{"compound": "Bi4AlGe4O18As", "space_group": "P-1", "method": "HSE06", "calculated bandgap energy [eV]": 2.86}
{"compound": "Al2MgCaLi2N4", "space_group": "Pc", "method": "HSE06", "calculated bandgap energy [eV]": 4.43}
{"compound": "SrLa3W3ReN12", "space_group": "R3", "method": "r2SCAN", "calculated bandgap energy [eV]": 1.14}
{"compound": "IrBi7Ag8Cs16Br48", "space_group": "I4/m", "method": "HSEsol", "calculated bandgap energy [eV]": 2.11}
{"compound": "V15MgLi12Na3SiO48", "space_group": "P1", "method": "HSE06", "calculated bandgap energy [eV]": 4.19}
{"compound": "ScTbCaO4", "space_group": "Pnma", "method": "r2SCAN", "remark": "4f levels left out", "calculated bandgap energy [eV]": 3.97}
{"compound": "orthorhombic antiperovskite Ca3PN", "system": "start: r²SCAN", "method": "GW (G0W0@r2SCAN)", "calculated bandgap energy [eV]": 2.50}
{"compound": "Sn2MgCa2Li2Te6", "space_group": "R3m", "method": "G0W0 with spin-orbit coupling", "calculated bandgap energy [eV]": 1.25}
{"compound": "Pt4Li2GeSi", "space_group": "P4/mmm", "method": "r2SCAN+rVV10", "calculated bandgap energy [eV]": 0.00}
{"compound": "SnAlCaN3", "space_group": "Cc", "method": "HSE06", "calculated bandgap energy [eV]": 3.21}
{"compound": "bismuth arsenate", "space_group": "I4_1/amd", "method": "HSE06", "calculated bandgap energy [eV]": 4.93}
{"compound": "YSiTe3", "space_group": "R-3", "method": "HSE06", "calculated bandgap energy [eV]": 1.60}